orthorhombic BaMgTe2O7 [No. 40], Te-site Bi (Bi_Te) (4-fold site), 1 in 12; r²SCAN+D3(BJ)-ATM; total spin moment per cell 1 μB; largest local spin magnetic moment μ_spin 0.177 μB
tetragonal SrCuSF [No. 129], S-site P (P_S), 1 in 8; HSE (remark: doubtful); total spin moment per cell 1 μB
Mg2CuGaSe4 [I-42m], As substituting for Se, 1 in 20; PBEsol+D3(BJ) (remark: doubtful: the moment doesn't fit the electron count, so bands are partly filled on this k-mesh); total spin moment per cell 0.893 μB; largest local spin magnetic moment μ_spin 0.261 μB
rhombohedral indium gallium zinc oxide [No. 160], In-site W (W_In), 1 in 4; AK13; total spin moment per cell 3 μB; largest local spin magnetic moment μ_spin 2.507 μB
andalusite (Al2SiO5), Al-site Fe (Fe_Al) (5-fold site), 1 in 16; MS-PBEl; total spin moment per cell 2.999 μB; largest local spin magnetic moment μ_spin 2.703 μB
monoclinic Cs4AuHCl2 [No. 10], Cl-site O (O_Cl) (site 1 of 2), 1 in 8; r²SCAN; total spin moment per cell 1 μB; largest local spin magnetic moment μ_spin 0.942 μB
hexagonal Zr2N2Se [No. 194], N-site Si (Si_N), 1 in 16; HSE (remark: doubtful); total spin moment per cell 1 μB
rock-salt silver monochloride, Ag-site Co (Co_Ag), 1 in 16; r²SCAN+rVV10; total spin moment per cell 2.074 μB; largest local spin magnetic moment μ_spin 1.962 μB